Ca2IrPtN (P4/mmm) by HSE06 -> calculated band gap 0.00 eV
tetragonal Nb2Co2AlBi (I-42d, no. 122) by HSE06 -> calculated band gap 1.27 eV
orthorhombic ScZrAg6 (Pmm2, no. 25) by r2SCAN -> calculated band gap 0.00 eV
orthorhombic Ba2CaSe3 (Fddd, no. 70) by HSE06 -> calculated band gap 2.74 eV
trigonal Cs2WF6 (P-3m1, no. 164) by HSE06 -> calculated band gap 2.02 eV
tetragonal YRhB4 (I4/mmm, no. 139) by r2SCAN -> calculated band gap 0.00 eV
tetragonal Cs4H2S (I-42d, no. 122) by HSE06 -> calculated band gap 3.61 eV
monoclinic NbSe2Br2 (C2/m, no. 12) by GW (G0W0 from r2SCAN) -> calculated band gap 2.02 eV
monoclinic AgMnSnTe3 (P21/m, no. 11) by HSE06 -> calculated band gap 0.00 eV
hexagonal lanthanum indium oxide (P63/mmc, no. 194) by HSE06 -> calculated band gap 3.64 eV
hexagonal aluminium orthophosphate (P63mc, no. 186) by HSE06 -> calculated band gap 7.13 eV [observed: AlPO4 (phase not stated): optical gap = 8.1 eV]
monoclinic BaCuBr5 (C2/c, no. 15) by HSE06 -> calculated band gap 0.63 eV
trigonal CsBiMgI6 (P312, no. 149) by HSE06 -> calculated band gap 3.65 eV
CsCmW2O8 (C2/c) by r2SCAN -> calculated band gap 3.65 eV
hexagonal Ti2Ta3Ru (P63/mmc, no. 194) by r2SCAN -> calculated band gap 0.00 eV
CaCuGa2Al (I-4m2) by r2SCAN -> calculated band gap 0.00 eV
monoclinic Sr2FePtO6 (P21/c, no. 14) by HSE06 -> calculated band gap 0.40 eV
orthorhombic Na2NpCl5 (Cmcm, no. 63) by r2SCAN+rVV10 -> calculated band gap 1.82 eV
Zr3VSe6 (R-3) by HSE06 -> calculated band gap 0.00 eV
monoclinic Na2CdSnO4 (P2/m, no. 10) by HSE06 -> calculated band gap 2.81 eV
trigonal LaSiBr (P-3m1, no. 164) by HSE06 -> calculated band gap 0.00 eV
monoclinic C10H12N2O5 (P21, no. 4) by HSE06 -> calculated band gap 5.12 eV
CsLiSiAs2 (Cmme) by HSE06 -> calculated band gap 1.51 eV
monoclinic Sr2CoTaO6 (C2/m, no. 12) by HSE06 -> calculated band gap 3.97 eV